Simulation summary

Calculations on monoclinic Bi₇ZrSb₂₄Se₄₈ in Cm, #8 with r²SCAN+rVV10 yield a bulk modulus B0 of 30 GPa.

Calculations on CaNbO3 in Pnma with r²SCAN, with faces that a learned potential relaxed and DFT didn't yield an energy of formation of a 5 nm nanocrystal based on surface slabs optimised with an ML potential instead of DFT of -2.913 eV atom⁻¹.

With r2SCAN, we obtain for DyRu2B in Pnma (remark: 4f moments left out) a net magnetic moment μ of 0.00 μ_B/atom.

With HSE06, we obtain for Zr2MoO4(PO4)2 in Pbcn a computed lowest direct bandgap of 4.84 eV, a computed band gap with SOC of 4.83 eV, a ρ of 3.29 g cm⁻³ and an energy relative to competing phases of -24 meV atom⁻¹.

With the study of a defect (r²SCAN, against HSE06's band edges), we obtain for a substitutional P impurity at the Se site (P_Se) in orthorhombic Bi₄O₄Se₃ in Amm2, #38 an E_form (mid-gap Fermi level, growth conditions favoring the defect) of 6.30 eV.

Calculations on monoclinic YAlSe₃ in Pm, #6 with r2SCAN yield a net magnetic moment μ of 0.00 μ_B/atom.

With r²SCAN+rVV10, we obtain for SrMg6Zn3 in C2/m a ρ of 3.35 g cm⁻³, an energy relative to competing phases of 3 meV atom⁻¹, an E_coh of 1.90 eV atom⁻¹ and a total density of states (TDOS) at EF of 0.37 per eV per atom.

With r²SCAN+U, we obtain for monoclinic CaLaCrTiO₆ in Pc, #7 a ρ of 5.40 g cm⁻³ and an energy relative to competing phases of 2 meV atom⁻¹.

Calculations on tetragonal K₃Mg₂Cl₇ in I4/mmm, #139 with r²SCAN+rVV10 yield a depth of the hole polaron level of 2.84 eV, a self-trapped hole (STH) binding energy of 0.93 eV and a hole polaron hopping barrier of 0.269 eV.

With r²SCAN+rVV10, we obtain for the (103) surface of BiIn2Te3 in Immm a γ_surf of 0.36 J m-2.

Calculations on a (011̄2)-oriented surface of rhombohedral MgHfO₃ in R3̄, #148 with r2SCAN yield an Ead (intact H₂, r2SCAN) of -0.21 eV.

Calculations on cubic TiSn₁₅Te₁₆ in Im3̄m, #229 with r²SCAN+rVV10 (remark: the magnetic order is undecided) yield a maximum magnetic moment on an individual atom of 1.64 Bohr magnetons, a μ_0M_s of 0.02 T, a magnitude of the spin polarisation of the Fermi-level density of states of 42 % and an energy of the lowest non-ferromagnetic order relative to the ferromagnetic state of 0.0 meV per magnetic atom.